DFT results

## Ti in P6_3/mmc, ruthenium on a lattice site
PBEsol on r²SCAN geometries results
remark: not checked against measurements
solution energy (against bulk Ru): -0.38 eV

## Ni2Al3 in P-3m1, nickel-site osmium
RPBE on r²SCAN geometries results
remark: not checked against measurements
solution energy (against bulk Os and bulk Ni): 0.93 eV